Calculated properties

Q: What does r2SCAN give for BeZnTe2 (space group Pmc21)?
A: The conduction-band effective mass is 0.32 m_0.